Task: estimate the rev-vdW-DF2 result for an ordered monolayer of the phosphonic acid C12H27O3P (R-PO(OH)2 → RPO3* + H2, R = dodecyl) on bare Rh(111) (4.6 molecules per nm², 2 per cell) (remark: this kind of calculation missed its lab check).
Answer: ML thickness (top atom of uncoated substrate to top atom of film, leaving out H) 15.0 Å

Task: estimate the rev-vdW-DF2 result for an ordered monolayer of the amine C18H39N (R-NH2 → RNH2*, R = octadecyl) on clean β-Ga₂O₃(010) (Γ = 2.91 molecules nm⁻², 2/cell) (remark: this kind of calculation missed its lab check; includes a rearrangement of the surface).
Answer: ML thickness (top atom of uncoated substrate to top atom of film, leaving out H) 14.1 Å

Q: What does rev-vdW-DF2 give for an ordered monolayer of the thiol C12H23F3S (R-SH → RS* + H*, R = 12,12,12-trifluorododecyl, H* on a surface anion) on uncoated GaN(101̄0) substrate (Γ = 3.04 molecules nm⁻², 1/cell) (remark: this kind of calculation missed its lab check)?
A: The ML thickness (top atom of uncoated substrate to top atom of film, leaving out H) is 11.0 Å.

Q: What does rev-vdW-DF2 give for an ordered monolayer of the alcohol C18H38O (R-OH → RO* + ½ H2, R = octadecyl) on Ta(110) (clean surface) (Γ = 4.35 molecules nm⁻², 1/cell) (remark: this kind of calculation missed its lab check)?
A: The ML thickness (top atom of uncoated substrate to top atom of film, leaving out H) is 19.9 Å.